YCu4Zn2 (I4/mmm) / r2SCAN+rVV10 / shear modulus 44 GPa / Young's modulus E 117 GPa
Bi3Ni4ScO12 (P1) / r2SCAN+U+rVV10 / shear modulus 70 GPa / Young's modulus E 181 GPa
BaAu2P4 (Fddd) / DFT-HSE06 / computed direct gap E_g^dir 1.09 eV / computed band gap in the presence of spin-orbit coupling 0.74 eV
GdAl4 (Imma), (101) surface / DFT-r2SCAN / surface energy per unit area 1.27 J m⁻²
NaGdSe2 (R-3m) / DFT-HSE06 / computed band gap E_g 2.71 eV
MgBeSe2 (I-42d), (103) slab / DFT-r2SCAN / surface energy per unit area 0.66 J m⁻²
potassium digermanate (C2/c) / DFT-HSE06 / mean atomic volume 17.2 Å^3/atom
Mg2VO3 (P-3m1), (10-12) surface / the study of adsorption in HSE06+D4 (starting from r2SCAN's structures) / HSE06+D4 adsorption energy of hydrogen -0.03 eV / H2O adsorption energy (HSE06+D4) -0.69 eV / HSE06+D4 adsorption energy difference ΔE_H* − ΔE_H2O* 0.67 eV